Computed values

* Cu(100) slab with a single Ru-for-Cu substitution at 5.4 Å depth: r²SCAN+rVV10 on rescaled rev-vdW-DF2 geometries (remark: the same calculation in rev-vdW-DF2 missed its lab check on pure metals) formation energy of substitutional Ru on the Cu site (referenced to the elemental solids) 0.99 eV
* a free-standing (111) film of 5 cation layers cut from polar orthorhombic (Pca21) ZrO2, polar axis c, with 1 × (O replaced by 2 F) on each face per 46 Å² cell: r²SCAN+rVV10 (remark: not checked against measurements; includes the effect of the field from its faces' net charge; it may have no barrier to the lower form; only metastable) excess energy normalised to surface area, averaged over both sides, taking the crystal and free HF and H2O at 0 K as zero 0.726 J/m2, E_rel w.r.t. bulk monoclinic P21/c, HF(g) and H2O(g) at 0 K 242.0 meV per cation, reaction energy relative to the bare film per O replaced by 2 F, consuming HF and releasing H2O (negative if favorable) -2.466 eV, excess energy over the most stable geometry identified for the same slab 16 meV per cation
* Si(001)-2×1, otherwise covered with H, at +1.5% in-plane strain, reaction Cl* + H* → HCl(g) (recombinative desorption) at the two atoms of one dimer (Si-Cl and Si-H), surface supercell of 2.44 nm²: HSE06-D3(BJ)//r²SCAN+rVV10 with a ωB97M-V cluster correction (remark: not checked against measurements; a bare dimer is flat rather than buckled in some state; on this stretched face a flat dimer may be lower) ΔE_rxn (separated products) 3.12 eV
* α-quartz SiO2 (P3221), C on Si's site next to a vacancy of O, charge +1, spin 1/2, about C1 symmetry, nucleus: O with 1 C at 1.28 Å and 1 Si at 1.71 Å, 4.05 Å from the atom with the most spin: HSE06 (remark: this charge is never the stable one) principal component of A(¹⁷O) with the smallest absolute value -3.23 MHz, principal component of A(¹⁷O) with the second-largest magnitude -3.26 MHz, largest-magnitude principal value of the ¹⁷O hyperfine tensor -4.76 MHz, core-polarization contribution to the ¹⁷O isotropic hyperfine coupling constant 0.14 MHz
* SiBr4 adspecies on the Si termination of C54 TiSi2(111): detailed balance with unit sticking on r²SCAN+rVV10//rev-vdW-DF2 (remark: the same calculation in rev-vdW-DF2 missed its lab check on binding energies) desorption rate constant at 200 °C, log10(k/s⁻¹) 12.1, desorption rate constant at 300 °C, log10(k/s⁻¹) 12.8, desorption rate constant at 400 °C, log10(k/s⁻¹) 13.2
* tetragonal HfO2 (P42/nmc) with cation sites 6.25% occupied by La and O sites 1.56% vacant for compensation and 3.12% vacant uncompensated, zero stress, one Hf30La2O61 special quasirandom structure (SQS): PBEsol (remark: the same calculation in r2SCAN+rVV10 missed its lab check; the tetragonal cell is distorted, and is tetragonal only on average) orientationally averaged static dielectric constant, clamped cell 33.1, smallest principal component of the clamped static dielectric tensor 27.0, second-largest principal static permittivity at constant strain 32.0, largest principal static dielectric constant at fixed strain 40.3
* gas-phase formation of SiHCl2OCH(CH3)2 and H2 from SiH2Cl2 and CH3CH(CH3)OH by protonolysis: transition-state theory with Eckart tunneling on r²SCAN-D4//ωB97X-D3(BJ) (remark: the same calculation in ωB97M-V missed its lab check on rates) log10 k at 100 °C (high-pressure limit, k in cm³ molecule⁻¹ s⁻¹) -27.6, log10 k at 200 °C (high-pressure limit, k in cm³ molecule⁻¹ s⁻¹) -25.1, log10 k at 300 °C (high-pressure limit, k in cm³ molecule⁻¹ s⁻¹) -23.4, log10 k at 400 °C (high-pressure limit, k in cm³ molecule⁻¹ s⁻¹) -22.2
* SiCl4 + SiH4 → SiHCl3 + SiH3Cl (gas-phase ligand exchange): CCSD(T)//ωB97X-D3(BJ) (remark: not checked against measurements) molar reaction enthalpy ΔrH at T = 298 K -0.2 kJ/mol
* amorphous Al2O3 on β-Ga2O3(-201), Al atom (bonded to 3 O at 1.79 to 1.86 Å and 1 Al at 2.63 Å; 1.6 Å from the defect's centre; 4.7 Å into the amorphous Al2O3 from the interface) at an O vacancy (charge 0; 5.4 Å into the amorphous Al2O3 from the interface) in a stack: HSE06 ΔSCF (remark: atoms' shifts narrowly missed their lab check; one small model of the interface; the glass has partly ordered; the frozen core made Al's shifts 12% off in test molecules) Al 2p core-level shift with respect to the mean binding energy in the interior of a-Al2O3 without the defect -1.16 eV
* cubic SrTiO3 (Pm-3m), Ta on Ti's site: DD-RSH-CAM + a hydrogenic model with r²SCAN's band mass (remark: spin-orbit coupling matters here, and is left out; less sure for a partly filled d or f shell; this method missed its lab check) (1+/0) donor level above the valence band 4.27 eV, (1+/0) donor level below the conduction band 0.00 eV
* the gas-phase ion-pair formation e⁻ + SnFCl3 → SnCl3⁺ + F⁻ + e⁻: PBE0-D3(BJ)//ωB97X-D3(BJ) (remark: not checked against measurements) minimum energy thermochemically required for the reaction at 0 K 9.89 eV
* surface reaction Al(C2H5)(CH3)_ads → Al(CH3)_ads + C2H5_ads on Al3Ta(110), Al termination: rev-vdW-DF2 (remark: this method missed its lab check; the top lies below the separated reactants or products) ETS − EIS, with the adsorbed reactant as initial state 0.08 eV